Calculations on InBi (P4/mmm) with TASK (remark: doubtful) yield a mean Fermi velocity of 9.453 10⁵ m/s.

With MS0, we obtain for PbZrPI (R3m) a computed band gap of 0.00 eV.

With rVV10, we obtain for FeNb2S6 (Cc) a formation energy of -0.94 eV per atom.

With r2SCAN, we obtain for MgPtNiIn (F-43m) (under 4 GPa pressure) a volume of 15.2 Å³ per atom.

With PBEsol, we obtain for ZrTeSe (P1) (P1-ordered, unlike-pair fraction 58%) a formation energy of -1.09 eV per atom.

With HSE06, we obtain for VCr5 (Cmmm) (remark: doubtful: it includes the strain energy of another functional's geometry) a formation energy of 0.80 eV per atom.

Calculations on V3Fe (Pm-3n) with BEEF-vdW yield a volume of 12.6 Å³ per atom.

Calculations on ScTi4Al5 (P4/mmm) with r2SCAN yield a net magnetic moment of 0.03 μB per atom.